DFT results

At the r2SCAN level, the recoil ejection of F from the surface of Mo(110), with half a layer of O in threefold hollows (2×1), then modified (added F: 3.6 per nm²) (kick along the outward normal to the F atom, which has 3 F-Mo bonds to the surface and is outermost, 1.12 nm² cell at 0 K) shows a mean length of its F–Mo bonds with the surface prior to the kick of 2.24 Å, a QTAIM charge of the kicked F atom prior to the kick of -0.68 e and an average Bader charge on the bonded Mo neighbours prior to recoil of 0.60 e.